Computed values

HSEsol run on GePtS2Se2 in P2/m, monoclinic finished: calculated band gap = 0.77 eV
rSCAN run on C15 CaAl2 in Fd-3m, cubic, neutral V_Ca center, calculated in a cell of 24 atoms finished: density of states within about 0.4 eV of the Fermi level = 0.508 states/eV per atom
DFT (PBE) run on Li2GaPTe in P4/mmm, tetragonal, (110)-oriented surface, 10.2 Å thick finished: surface energy = 0.24 J/m2
DFT (LDA) run on β-Si3N4, neutral Li_i center, 28-atom supercell, Si-rich conditions finished: formation energy = 1.90 eV
DFT (PBE) run on PtAl in P4/mmm, tetragonal, (110)-oriented surface, 9.1 Å thick finished: density of states within about 0.2 eV of the Fermi level = 0.323 states/eV per atom
DFT (PBE) run on LaSi2TaO8 in I-4m2, tetragonal finished: calculated smallest direct gap = 3.222 eV
WC run on Y2AsBr3 in P4/mmm, tetragonal finished: volume = 29.6 Å³/atom
MACE-MPA-0 (machine-learned potential) run on TiCrH in Amm2 finished: bulk modulus = 154 GPa